Calculated properties

[B3LYP-D4/C-PCM with 12 explicit outer waters] aqueous [Al(C7H4O3)(H2O)4]⁺ ion, octahedral, singlet, ligand bound by 1 carboxyl O and 1 phenolic O; ligand, in any protonation state: salicylate: mean aluminum–carboxyl oxygen bond length = 1.844 Å, mean bond length from Al to the ligand's phenolic O = 1.857 Å, mean Al–O(H2O) bond length = 1.930 Å, number of hydrogen bonds accepted from the solute by outer-shell water molecules = 8, number of H-bonds accepted from outer-shell waters = 3